DFT results

[DFT (r2SCAN)] CoSi2 [Fm-3m], free-standing 1.13 nm thick (110) film, 6 atomic layers, with 5 N atoms/nm² adsorbed in an ordered layer on the top face (remark: not checked against measurements; the adsorbed layer is unstable against desorbing as molecules): surface binding energy per adsorbed N atom with respect to ½ N₂ (negative if favourable, not ZPE-corrected) = 0.02 eV
[RPBE//r2SCAN+rVV10] hydroxylated hexagonal La2O3(0001), with 10.0 OH per nm², reaction O-H* + InMe3 → O-InMe2* + CH4 (first ligand exchange), 1.20 nm² cell (remark: r2SCAN+rVV10 missed its lab check on barriers; other bonds change too): backward barrier from the adsorbed products = 1.49 eV
[HSE06 on r2SCAN geometries] amorphous TeO₂ with one added K atom, electron chemical potential at midgap (remark: not checked against measurements; a learned potential made the glass): lowest-energy charge state = 1 e
[rev-vdW-DF2] isolated Cr adatom on the clean (001) surface of tetragonal β-Mo₂N-type W₂N (remark: the adatom is metastable, as it's lower once it enters or rearranges the surface; the surface is metastable, as it has a lower form): d(ad–W), shortest, most stable site = 2.73 Å, zad − z_top(clean) at the lowest-energy site = 1.52 Å, QTAIM (Bader) charge at the minimum-energy site = 0.23 e, magnitude of the adatom's Hirshfeld magnetic moment (spin only) at the lowest-energy site = 3.79 Bohr magnetons
[r2SCAN+rVV10] Pr-doped monoclinic Hf₀.₅Zr₀.₅O₂ (P21/c) with Pr on 18.8% of cation sites and charge-compensating vacancies on 4.69% of O sites, cell and ions relaxed to zero stress, single Hf₁₃Zr₁₃Pr₆O₆₁ SQS cell (remark: the monoclinic phase is strongly distorted): average QTAIM atomic charge of Pr = 2.22 e, average QTAIM atomic charge of Hf = 2.71 e, average QTAIM atomic charge of Zr = 2.66 e, average QTAIM atomic charge of O = -1.36 e
[RPBE//rev-vdW-DF2] SiH₂CH₃ adsorbed on the CO-precovered Si-terminated Mo₃Si(110) surface (3.0 CO/nm²), 1.35 nm² surface supercell (remark: the same calculation in rev-vdW-DF2 missed its lab check on clean surfaces): formation energy relative to CH₄(g), SiH₄(g) and H₂(g) = -0.45 eV, coverage-induced change in adsorption energy from the clean surface (positive if weaker) = -0.04 eV
[hybrid DFT (HSE06)] In-site Hf near the a-HfO₂/a-In₂O₃ interface, a-In₂O₃ side, 3.0 Å from interface 1, site with 6 O nearest neighbors (remark: one site in one model): integrated spin density in charge state +2 = 1 Bohr magnetons, minimum bond length at the Hf atom (Hf–O bond), charge state +2 = 1.998 Å, q_IAO(Hf), charge state +2 = 1.60 e, highest Hirshfeld atomic spin density, on O, q = +2 = 0.80 Bohr magnetons
[r2SCAN+rVV10//rev-vdW-DF2] reaction CH₃OH* → CH₂OH* + H* on Ru(101̄5) precovered with 1.2 DMBD per nm², 1.69 nm² cell, dmbd: 2,3-dimethylbutadiene (remark: the same calculation in rev-vdW-DF2 missed its lab check on clean surfaces' barriers; the clean surface's cell may differ in width): transition-state energy relative to that on the clean surface, both referenced to the gas phase = 0.03 eV
[r2SCAN on HSE06 geometries] cubic diamond (C), magnesium–boron complex (MgC–BC), charge +1, spin 1, about C3v symmetry, nucleus: C with 4 C at 1.53 to 1.55 Å, 2.34 Å from the atom with the most spin, mean of 3 alike (remark: in a test radical the isotropic part was over 25% off the all-electron value): isotropic ¹³C hyperfine coupling constant = 12.7 MHz, ¹³C anisotropic hyperfine parameter b (A∥ = a + 2b) = 2.54 MHz
[r2SCAN+rVV10] short-circuited W(110)/Hf₀.₅Zr₀.₅O₂(001)/W(110) capacitor with a polar Pca2_1 film, 8 cation planes thick, ordered alloy, bcc W strained to fit the film, abrupt single-domain model, polarization counted from cubic fluorite, with Mo in place of all the outermost cations and 1 O added for each outermost cation at its top interface, polarized toward the top interface (remark: not checked against measurements): out-of-plane polarization ratio P_mid-film/P_bulk = 110 %
[HSE06 on r2SCAN geometries] amorphous In-Ga-Zn-O (In:Ga:Zn = 3:2:1), Zn atom (bonded to 5 O; to 4 O without the defect; 3.38 Å from the defect) at an O vacancy holding one H (charge -1; as H on metal; the missing O was bonded to 1 In, 2 Ga and 1 Zn; nearest metals Ga at 1.8 Å, Ga at 2.2 Å, In at 2.5 Å, Ga at 3.0 Å and Zn at 3.2 Å) (remark: such values missed their lab check; a learned potential made the glass; it may ionize in a larger cell; metals trap two of the electrons, and in HSE06 such forms are almost never as stable as charge +1; includes a lasting rearrangement of the glass; the sign means little, as η is near 1): C_Q(⁶⁷Zn) = -20.7 MHz
[PBEsol ΔSCF on HSE06 geometries] (001)Si/Si₄O₅N₂ structure, O atom (bonded to 2 Si at 1.65 to 1.67 Å with an angle of 143°; 2.4 Å from the defect's centre; 0.4 Å into the Si from the interface) at interstitial H (charge 0; spin moment 1 μB; at the interface) in a stack (remark: atoms' shifts narrowly missed their lab check; one small model of the interface; atoms move off their sites; includes this model's interface dipole): initial-state term of the O 1s XPS chemical shift, measured from the mean peak position within the amorphous Si₄O₅N₂ layer of the model without the defect = 0.52 eV, final-state term in ΔEB(O 1s), taking the interior mean of the defect-free amorphous Si₄O₅N₂ as zero = -1.07 eV
[RPBE] N GB diffusion, Σ13 (431)[1̄11] symmetric tilt boundary in bcc Mo (remark: the same calculation in r2SCAN missed its lab check): E_seg relative to the most stable bulk Mo site (negative = bound) = -1.52 eV
[HSE06 on r2SCAN geometries] amorphous In-Ga-Zn-O (In:Ga:Zn = 1:1:2), O atom (bonded to 1 In, 1 Ga and 1 Zn; to 2 In, 1 Ga and 1 Zn without the defect; 1.81 Å from the defect) at an O vacancy (charge +2; the missing O was bonded to 1 In, 1 Ga and 1 Zn; nearest metals In at 2.2 Å, Ga at 2.3 Å, Zn at 2.4 Å, Zn at 3.2 Å and Zn at 3.3 Å) (remark: such values missed their lab check; a learned potential made the glass): ¹⁷O quadrupolar coupling constant C_Q = 4.56 MHz
[hybrid DFT (HSE06)] wurtzite GaN [P6₃mc], fluorine–lithium complex (Fᵢ–Li_{Ga}), charge -2, spin 1/2, about Cs symmetry, nucleus: N with 3 Ga at 1.88 to 1.93 Å, with the most spin: smallest-magnitude principal value of the ¹⁴N hyperfine tensor = -3.86 MHz, ¹⁴N principal hyperfine coupling constant (middle by magnitude) = -4.05 MHz, largest-magnitude principal value of the ¹⁴N hyperfine tensor = 113 MHz, part of the ¹⁴N hyperfine constant a_iso due to core-electron spin polarization = -39.7 MHz
[r2SCAN molecular dynamics] bare monoclinic HfO₂(1̄11) slab, one impact of a neutral 50 eV Ar atom, 75° off-normal incidence, trajectory 1.67 Å from Hf 0.9 Å beneath the top and 1.94 Å from O 0.4 Å beneath the top, 0 K substrate, depths referenced to the uppermost host atom, positive downward, negative above it (remark: one trajectory, not a mean): Ek(slab) after 133.2 fs = 1.28 eV, Ek(slab) after 176.1 fs = 1.23 eV